## cubic ordered Mg0.75Zn0.25Se (P-43m, No. 215)
HSE06 results
calculated band gap E_g: 3.25 eV

## BaPt4GaGe (Cmmm), (021) surface
r²SCAN+rVV10 results
surface energy γ: 1.24 J m-2

## tetragonal U2AlC2 (I4/mmm, No. 139)
r²SCAN+rVV10 results
magnetic moment: 0.00 μB per atom

## hexagonal LiTaO2 (P6_3/mmc, No. 194), (11-20)-oriented surface
r2SCAN results
ionization energy (IE) calculated with a semilocal XC functional: 3.50 eV
electron affinity at the semilocal level: 1.36 eV

## Y2SbSe (R-3m)
r2SCAN results
E_form: -1.71 eV/atom

## Ca2Co3O8 (C2/m)
r2SCAN results
E_form: -1.85 eV/atom

## rhombohedral SrSiF6 (R-3m, No. 166), ion: F, by: vacancy, directions: 3
a learned potential (on structures that it relaxed and DFT didn't) results
activation energy for fluorine migration in all three dimensions by the vacancy mechanism, from a machine-learned interatomic potential: 0.933 eV

## monoclinic CaWO4 (P2/c, No. 13), (010)-oriented surface
r²SCAN+U results
surface energy γ: 0.42 J m-2

## Ag2ZnIn2S5 (Cm)
r2SCAN results
E_form: -0.64 eV/atom

## monoclinic Cd2Pb2SbP3 (C2, No. 5)
r²SCAN+rVV10 results
lowest E_f (antisite pair): 0.45 eV

## Zn4TeS3 (Pmm2)
HSE06+D3 results
calculated band gap E_g: 2.05 eV

## monoclinic VSi2O6 (C2/c, No. 15)
HSE06 results
E_form: -2.75 eV/atom

## Mg2CdSe3 (C2/m)
r²SCAN+rVV10 results
E_form: -1.19 eV/atom

## layered perovskite Sr2RuO4 (I4/mmm, No. 139), neutral v_{O} defect
r2SCAN results
change in total supercell magnetisation on introducing a vacancy: 0.85 μ_B

## monoclinic Cs12Hg12InSb11Se36 (Cm, No. 8)
HSEsol results
volume per atom: 31.7 Å³ per atom

## monoclinic Na4CoO3 (Cc, No. 9)
r²SCAN+U results
magnetic moment: 0.00 μB per atom

## cubic V2MnCo3Ga2 (Pn-3m, No. 224)
r2SCAN results
lowest E_f (antisite pair): 0.01 eV

## tetragonal Nb5Al3 (I4/mcm, No. 140)
r²SCAN+rVV10 results
crystallographic density D_x: 6.62 g/cc
E_hull (compound itself excluded from the hull): 51 meV per atom
E_coh: 5.94 eV/atom
DOS at E_F: 0.54 per eV per atom

## rhombohedral GaAlAsP (R3m, No. 160), Cl_{i} defect
the study of a defect (r²SCAN, against HSE06's band edges) results
E_f(defect) at E_F = (E_V + E_C)/2 for the most favorable chemical potentials: 4.03 eV
ΔE_f of the interstitial (E_F at mid-gap, μ of the pure element): 2.11 eV

## orthorhombic LaNbN2 (Pnma, No. 62), (014)-oriented surface
r2SCAN results
workfunction: 3.09 eV

## LiCu47Sn16 (Cm)
r2SCAN results
K_0: 121 GPa

## hexagonal HoMn6Sn4Ge2 (P6/mmm, No. 191)
r2SCAN results
remark: 4f moments left out
magnetic moment: 0.00 μB per atom

## cubic BaSrZnWO6 (F-43m, No. 216), (100)-oriented surface
r2SCAN results
surface energy γ: 1.09 J m-2

## cubic ordered TiTa0.5Nb0.5 (Fm-3m, No. 225), (110)-oriented surface, slab: large
RPBE results
DFT (RPBE) adsorption energy for H*: -0.985 eV

## tetragonal SmMnSbO (P4/nmm, No. 129)
r2SCAN results
volume per atom: 20.3 Å³ per atom

## tetragonal BaCrF4 (I4/mcm, No. 140)
PBEsol results
volume per atom: 16.6 Å³ per atom

## tetragonal KAg3Cu4Al8Te16 (I-4, No. 82), (112)-oriented surface
r2SCAN results
surface energy γ: 0.27 J m-2

## orthorhombic Ag2SnTe3 (Imm2, No. 44)
r²SCAN+rVV10 results
crystallographic density D_x: 6.03 g/cc
E_hull (compound itself excluded from the hull): 41 meV per atom
E_coh: 3.00 eV/atom
DOS at E_F: 0.09 per eV per atom

## Y3IrO (Cmcm)
r2SCAN results
crystallographic density D_x: 7.76 g/cc
E_hull (compound itself excluded from the hull): 82 meV per atom
E_coh: 6.15 eV/atom
DOS at E_F: 0.59 per eV per atom

## KLaCr2O8 (P21/c)
r²SCAN+U results
magnetic moment: 0.00 μB per atom

## tetragonal ZnGeTeO6 (P4_2nm, No. 102), (111)-oriented surface
r2SCAN results
remark: may be polar
surface energy γ: 1.32 J m-2

## orthorhombic LaPd6Cu6 (Immm, No. 71), (100)-oriented surface
r2SCAN results
surface energy γ: 1.59 J m-2